Calculated properties

third intermediate in the aqueous cleavage of the Si-O bond of SiF3-OSn(OH)3 (a cluster model of a silicate of Sn) by HF2⁻, 3 further explicit waters, etchant at 1 mol/L, associative path; at this point: adduct by ωB97M-V/SMD//B3LYP-D4 → Si(central)–O(leaving) Wiberg index 0.46, IAO charge on the central Si atom 1.99 e, IAO partial charge of the leaving oxygen atom -0.84 e
second transition state in the aqueous cleavage of the Si-O bond of Si(OSiH3)2(OH)-OH (a cluster model of SiO2) by F⁻ with NH4⁺, 3 further explicit waters, etchant at 1 mol/L, its parts already together, associative path; at this point: 2 H transfers by ωB97M-V/SMD//B3LYP-D4 → Si(central)–O(leaving) Wiberg index 0.72, IAO charge on the central Si atom 1.91 e, IAO partial charge of the leaving oxygen atom -0.92 e
the first transition state in the aqueous cleavage of the Si-O bond of Si(OH)3-OSi(NH2)3 (a cluster model of silicon oxynitride) by OH⁻, 3 further explicit waters, etchant at 1 mol/L, associative path; at this point: Si-O forms by ωB97M-V/SMD//B3LYP-D4 → Si(central)–O(leaving) Wiberg index 0.70, IAO charge on the central Si atom 1.90 e, IAO partial charge of the leaving oxygen atom -1.01 e, Si-O Wiberg bond order (forming bond) 0.21
the second transition state in the aqueous cleavage of the Si-O bond of Si(NH2)(OH)2-OSiH3 (a cluster model of silicon oxynitride) by F⁻ with NH4⁺, 3 further explicit waters, etchant at 1 mol/L, its parts already together, associative path; at this point: Si-O breaks by ωB97M-V/SMD//B3LYP-D4 → Si(central)–O(leaving) Wiberg index 0.19, IAO charge on the central Si atom 1.90 e, IAO partial charge of the leaving oxygen atom -1.04 e